{"formula": "gaseous (diethylamino)trimethylsilane (SiMe3(NEt2))", "case": "C atom (bonded to 3 H and C; one of 2 alike), isolated-molecule calculation", "xc": "RPBE ΔSCF on r²SCAN+rVV10 geometries", "vacuum-referenced C 1s core-level binding energy calibrated against one experimental peak [eV]": 290.17, "C 1s chemical shift referenced to the carbon atom bonded to 4 H in the free CH4 molecule [eV]": -0.68}
{"formula": "Ti-doped Pbcn Hf0.5Zr0.5O2 (3.12 cat.% Ti)", "case": "fully relaxed Zr16Hf15TiO64 supercell, one special quasi-random structure", "xc": "r2SCAN", "remark": "not checked against measurements", "short lattice constant of the pseudocubic cell [Å]": 4.936, "length of the middle pseudocubic axis [Å]": 5.217, "longest cell edge in the pseudocubic setting [Å]": 5.725}